First-principles data

cubic perovskite VSrO3, uniaxially strained by +0.5% along [110]; DFT-PBEsol; density of states within about 0.2 eV of the Fermi level 0.318 states/eV per atom; spin polarisation near the Fermi level 10.40 %; energy relative to the unstrained cell 0.224 meV/atom; uniaxial stress, positive in tension 1.460 GPa
orthorhombic In2IrCa (Cmcm); DFT (r2SCAN); reflectance at 589 nm 52.77 %; refractive index at 589 nm 2.414; extinction coefficient at 589 nm 2.965; refractive index at 193 nm 1.355; extinction coefficient at 193 nm 1.945
TlPrS2 (R-3m); PBEsol+SOC (remark: doubtful: the cells may be in different spin or electronic states, so their differences needn't come from the stated change); density of states within about 0.2 eV of the Fermi level 1.749 states/eV per atom
Fe2Mo (P63/mmc), +0.75% biaxial strain in the (11-20) plane; vdW-DF2 (remark: doubtful); net moment 0.4 μB per atom
orthorhombic Ti3Sb (Cmcm); PET-OMat-S (machine-learned potential); energy of formation -0.4 eV per atom
Sc2InTe (P63/mmc), on the lattice of Sc2InSe; PET-OMat-S (machine-learned potential); bulk modulus 87 GPa
rhombohedral Ga4Pd2CoCa (R-3m); DFT (r2SCAN) (remark: doubtful: it includes the strain energy of another functional's geometry); energy of formation -0.5 eV per atom
monoclinic GaIn2KI4 (P2/m); DFT (r2SCAN); elastic Debye temperature 117.8 K
trigonal Ca2CN2H2 (P-3m1); PET-OMat-S (machine-learned potential); shear modulus (Hill average) 27.41 GPa; Young's modulus (Hill average) 71.09 GPa; elastic constant C11 101.4 GPa; elastic constant C12 26.94 GPa; elastic constant C13 36.48 GPa; elastic constant C33 127.4 GPa
monoclinic Al2Hf2C3 (C2/m), constrained to the Hf2V2C3 lattice; DFT-PBEsol; density of states within about 0.2 eV of the Fermi level 0.271 states/eV per atom
Au2Sn3 (P63/mmc); PET-OMat-S (machine-learned potential); energy of formation -0.2 eV per atom
monoclinic C8H12 (C2/c), at 6 GPa; rVV10; hole mass (harmonic mean over directions) 4.188 m_e
monoclinic Ag6Si2O7 (P2/c), uniaxially strained by +3% along [010], zero transverse strain; DFT (r2SCAN); median energy of the optical transitions 5.962 eV; energy relative to the unstrained cell 2.934 meV/atom; uniaxial stress, positive in tension 2.603 GPa
orthorhombic NiCoPdSi6 (Imm2); MACE-MPA-0 (machine-learned potential); energy of formation -0.3 eV per atom
Nb5W4 (I4/mmm), -0.5% biaxial strain in the (001) plane; MACE-MPA-0 (machine-learned potential); volume 17 Å³ per atom
CaLiGa3 (I-4m2), -3% uniaxial strain along [100]; DFT-PBEsol; volume 19 Å³ per atom
orthorhombic PdTl2F3Br (Amm2), sheared by +4.5% between the [001] and [100] axes; hybrid DFT (HSE06); calculated smallest direct gap 2.932 eV; energy relative to the unstrained cell 0.528 meV/atom; shear stress 0.157 GPa
tetragonal Nb3Si (I-4); optB88-vdW; calculated band gap 0.0 eV [experimental value: Nb3Si (A15, Pm-3n): band gap 0 eV (a metal, no gap)]
tetragonal V2Se (P4/nmm), uniaxially strained by +2.4% along [001]; TASK; calculated band gap 0.0 eV
tetragonal GaZnCo2Pt2Hf2 (P-4m2), uniaxially strained by +2.25% along [110], zero transverse strain; DFT-PBEsol (remark: doubtful); energy relative to the unstrained cell 3.446 meV/atom
monoclinic Ge2H4O2SSe (Pc), at 4 GPa; HSE06+D3; calculated smallest direct gap 3.881 eV; hole mass (harmonic mean over directions) 0.984 m_e
triclinic CH3N3O2Se (P-1), at 4 GPa; r2SCAN+D3(BJ); calculated band gap 3.8 eV
hexagonal AlRbSbH (P63mc); HLE17; hole mass (harmonic mean over directions) 0.300 m_e
rhombohedral CuScTe2 (R-3m); hybrid DFT (HSE06); calculated band gap 0.8 eV